Simulation summary

Q: What does PBEsol on HSE06 geometries give for As_{i} in zinc-blende gallium(III) arsenide (charge 0, spin 1/2, about Cs symmetry, nucleus: As with 4 Ga at 2.44 to 2.48 Å, 3.24 Å from the atom with the most spin, mean of 2 alike) (remark: the isotropic part lacks core polarization; in a test radical the isotropic part was over 25% off the all-electron value)?
A: The ⁷⁵As isotropic hfcc is 135 MHz and the ⁷⁵As anisotropic HFCC (A∥ − A_iso)/2 is 10.7 MHz.

Task: estimate the DD-PBE0 on HSE06 geometries result for the Pt_{Si}–As_{Si} complex in c-elemental silicon (charge 0, spin 1/2, about Cs symmetry, nucleus: As with 3 Si at 2.37 to 2.38 Å and 1 Pt at 2.43 Å, part of the defect, 2.43 Å from the atom with the most spin) (remark: the isotropic part lacks core polarization).
Answer: ⁷⁵As isotropic hfcc -35.1 MHz and ⁷⁵As anisotropic HFCC (A∥ − A_iso)/2 -1.52 MHz

Task: estimate the HSE06 hybrid DFT result for As_{Zn} in wurtzite zinc(II) oxide (charge +2, spin 1/2, about C3v symmetry, nucleus: As with 4 O at 1.79 to 1.86 Å, part of the defect and with the most spin) (remark: this charge is never the stable one; the isotropic part lacks core polarization; in a test radical the isotropic part was over 25% off the all-electron value).
Answer: ⁷⁵As isotropic hfcc 4900 MHz and ⁷⁵As anisotropic HFCC (A∥ − A_iso)/2 24.2 MHz

Task: estimate the r²SCAN on HSE06 geometries result for the As_{Si}–As_{Si} complex in quartz (silicon dioxide) [P3221] (charge +1, spin 1/2, about C1 symmetry, nucleus: As with 4 O at 1.68 Å, part of the defect, 3.15 Å from the atom with the most spin) (remark: this charge is never the stable one; the isotropic part lacks core polarization; in a test radical the isotropic part was over 25% off the all-electron value).
Answer: ⁷⁵As isotropic hfcc -7.07 MHz and ⁷⁵As anisotropic HFCC (A∥ − A_iso)/2 4.57 MHz

Q: What does HSE06 hybrid DFT give for the V_{Si}–As_{Si} complex in 4H-carborundum (4H polytype, charge -2, spin 1/2, on the quasi-cubic site of Si and the quasi-cubic site of Si, about C1 symmetry, nucleus: As with 4 C at 1.81 to 1.96 Å, part of the defect, 4.87 Å from the atom with the most spin) (remark: the isotropic part lacks core polarization; in a test radical the isotropic part was over 25% off the all-electron value)?
A: The ⁷⁵As isotropic hfcc is 3.06 MHz and the ⁷⁵As anisotropic HFCC (A∥ − A_iso)/2 is 0.72 MHz.